{"formula": "Cd2B2O5", "sg": "P-1", "case": "Zn substituting for B (site 1 of 2), 1 in 8", "xc": "RS-DDH", "calculated widest gap in the density of states around EF [eV]": 2.486, "calculated highest occupied to lowest unoccupied eigenvalue gap [eV]": 2.445, "net μ_spin per cell [μB]": 1, "largest atomic spin magnetic moment [μB]": 0.362}
{"formula": "MoPt2Cu", "sg": "P4/mmm", "xc": "r2SCAN+SOC", "remark": "doubtful: it includes the strain energy of another functional's geometry", "formation energy [eV/atom]": -0.29}
{"formula": "vanadium pentoxide", "sg": "C2/m", "case": "two-dimensional crystal, 2L", "xc": "HSE06+D3", "VBM depth below vacuum [eV]": 9.90}
{"formula": "VTa2O6", "sg": "P-31m", "xc": "r2SCAN", "unit-cell edge length a [Å]": 5.215, "lattice constant c [Å]": 4.467, "crystallographic density Dx [g/cm^3]": 8.032, "mean NN distance [Å]": 2.015, "smallest interatomic separation [Å]": 1.996}